Simulation summary

GGA-PBEsol run on ordered SnGePI₀.₅Br₀.₅, ultrathin sheet, biaxial in-plane strain ε = -0.75% (remark: doubtful) finished: E_vac − E_CBM = 4.3 eV
GGA-PBEsol run on CsF, sheet, on the lattice of TlF finished: E_vac − E_CBM = 0.6 eV
r²SCAN run on ZrTe₂O₈, ultrathin sheet finished: E_vac − E_CBM = 6.1 eV
GGA-PBEsol run on GeCrTe₃, ultrathin sheet finished: E_vac − E_CBM = 4.7 eV
HSE06 run on ordered Sn₀.₅Ge₀.₅Bi₂Se₄, ultrathin sheet (remark: doubtful) finished: E_vac − E_CBM = 5.7 eV
GGA-PBEsol run on ZnSnBr₆, ultrathin sheet, biaxial in-plane strain ε = +4% finished: E_vac − E_CBM = 5.2 eV
HSE06 run on ZrTiSnSe₆, ultrathin sheet, biaxial in-plane strain ε = +1.2% finished: E_vac − E_CBM = 5.3 eV
GGA-PBE run on W₂MoS₆, ultrathin sheet finished: E_vac − E_CBM = 3.9 eV